At the harmonic transition-state theory on r²SCAN+rVV10//rev-vdW-DF2 level, the conversion of H2O* + O* to 2 OH* on the Al-terminated Al3Ti(110) slab (remark: the same calculation in rev-vdW-DF2 missed its lab check on barriers) shows a log10 of the forward rate constant in s⁻¹ (200 °C, per site at unit coverages) of 10.5, a log10 of the forward rate constant in s⁻¹ (300 °C, per site at unit coverages) of 10.7, a log10 of the forward rate constant in s⁻¹ (400 °C, per site at unit coverages) of 10.8 and a log10 of the backward rate constant in s⁻¹ (300 °C, per site at unit coverages) of 9.2.

At the ωB97M-V//ωB97X-D3(BJ) level, the gas-phase dissociation La(SH)3⁻ → La(SH)2⁻ + SH (remark: not checked against measurements; a ground state's spin is unsure) shows a dissociation energy at 0 K of 4.04 eV.

According to HISS, non-defect Zn-O bond near the interface of a-In3GaZn2O8 covered by a-Al2O3 (0.6 Å into the amorphous In3GaZn2O8 from interface 2, total charge 0, reaction: Zn-O + H2 → Zn-H + H-O) (remark: one path at one site in one model; may include a change elsewhere in the stack; the reactants have a lower arrangement; not checked against measurements) has a forward barrier of 0.17 eV and a reaction energy (final less initial state) of -0.99 eV.

According to r²SCAN+rVV10, rutile TiO2 with 1 La_Ti and 1 H_i per 8-f.u. cell (lowest in energy of the arrangements tried, cell shape and volume relaxed, space group P1) (remark: not checked against measurements; the rutile cell is partly reconstructed) has a mean bond length of Ti of 1.922 Å, a shortest bond of Ti of 1.772 Å, an effective coordination number of Ti of 5.2, a largest displacement of Ti from its ideal site of 0.55 Å, a mean bond length of La of 2.373 Å and a shortest bond of La of 2.294 Å.

At the HISS level, an N vacancy near the pseudomorphic Al0.25Ga0.75N/GaN(0001) interface (GaN side of interface 2, the N-face (000-1) of GaN facing Al0.25Ga0.75N, 6.2 Å in, 4 Ga neighbours) (remark: one site in one model; the same calculation in HSE06 missed its lab check) shows an effective correlation energy U (charge +2) of -0.06 eV, an effective correlation energy U (charge +1) of 2.77 eV and an effective correlation energy U (charge 0) of 0.06 eV.

According to PBEsol on rescaled r²SCAN geometries, a freestanding [2-1-10]-oriented nanowire, 0.65 nm in diameter, of vanadium disilicide [P6222, no. 180] (12-atom V4Si8 repeat unit) (remark: this method missed its lab check on elements' work functions; partly reconstructed from the ideal cut) has a work function of 4.62 eV.

At the ωB97M-V//ωB97X-D3(BJ) level, gaseous SiF(OMe)2 (name: fluorodimethoxosilicon) (remark: not checked against measurements) shows a vertical ionization energy of 8.31 eV, an adiabatic ionization energy of 6.76 eV, a vertical electron affinity of 0.89 eV, an adiabatic electron affinity of 1.83 eV and an anion vertical detachment energy of 2.63 eV.

At the r²SCAN with HSE06 band edges level, a Cr_i center in cubic strontium titanate (each chemical potential set to the energy per atom of the pure element) (remark: a lower state may be missing; not checked against measurements) shows a formation energy with Fermi level in mid gap of 0.55 eV and a most stable charge with Fermi level in mid gap of 4 e.